DFT results

| compound | symmetry | system | functional | result |
|---|---|---|---|---|
| RhBiSe | P213 | (001) surface, 6.3 Å film | DFT-r2SCAN | surface formation energy 0.8 J m⁻² |
| (001)-oriented PdRu6Nb5 surface | Immm, orthorhombic | 12.7 Å film | DFT-HSE06 | vacuum work function 4.6 eV |
| ThCs2Cl6 | Fm-3m, cubic | Rb dopant on a Cs site (Rb_Cs), 1 in 8 | r2SCAN+D3(BJ)-ATM | energy of substitution 0.3 eV |
| alpha-FeSi2 | - | - | OFR2 | density of states within about 0.4 eV of the Fermi energy 0.423 states/eV per atom |
| (0001)-oriented Al2Au3 surface | R-3m, rhombohedral | 10.3 Å film | r2SCAN+D4 | theoretical energy gap 0.0 eV |
| TiNa4O4 | P-1, triclinic | neutral vacancy on the O sublattice (V_O) (site 3 of 4), 36-atom cell | HISS | theoretical largest eigenvalue gap in the neighborhood of the Fermi level 3.551 eV; theoretical E_gap (HOMO-LUMO) 2.392 eV |
| MnZr5Sb3 | P6_3/mcm, hexagonal | W dopant on a Zr site (W_Zr) (8-fold site), 1 in 20 | mBEEF | density of states within about 0.4 eV of the Fermi energy 0.690 states/eV per atom; DOS spin polarization near E_F -14.42 %; M_tot per cell 11.81 Bohr magnetons; maximum spin magnetic moment on a single atom 3.496 Bohr magnetons |
| SrY3Pd4 | Cm | - | DFT-r2SCAN | density of states within about 0.4 eV of the Fermi energy 0.603 states/eV per atom; E_mix (ref. YPd and SrPd, both Cmcm) 43.05 meV/atom |